Compound & Symmetry & System & Method & Result \\
\hline
Sr3AsClBr2 & P4/mmm & +1% biaxial strain in the (001) plane & r2SCAN meta-GGA & average volume per atom 34.7 Å³ per atom \\
hexagonal SnAuCu$_{6}$ & P-6m2 & - & DFT-LDA & DOS within ~0.2 eV of E$_{F}$ 0.335 states/eV per atom \\
tetragonal Cu$_{3}$CoSc$_{4}$ & P4/mmm & -3.6% biaxial strain in (001), no Poisson relaxation & HSE06 hybrid DFT & theoretical band gap E$_{g}$ 0.00 eV \\
rhombohedral diindium trioxide & - & sheared by +0.75% between the [0001] and [1-100] axes & MACE-MPA-0 (machine-learned potential) & elastic strain energy 0.140 meV atom⁻¹; shearing stress 0.451 GPa \\